First-principles data

With r²SCAN, we obtain for Al₃Sb₂Se [Immm, no. 71] (using the Sc₃Sb₂Se cell parameters) a N(E) within ~0.2 eV of EF of 0.248 states/eV per atom, a GH of 37.29 GPa, a Hill-averaged Young's modulus of 89.70 GPa, a Poisson's ratio (Voigt–Reuss–Hill average) of 0.203, a longitudinal wave velocity of the polycrystalline aggregate of 4.614 km s⁻¹ and a polycrystalline shear wave velocity of 2.818 km s⁻¹.
With N12, we obtain for MnCo₄Ga₃ [Pmmm, no. 47] ((100) in-plane biaxial strain of +2.4%) a N(E) within ~0.2 eV of EF of 0.537 states/eV per atom, a spin polarization near the Fermi level of 39.33 % and a maximum local spin moment of 2.917 Bohr magnetons.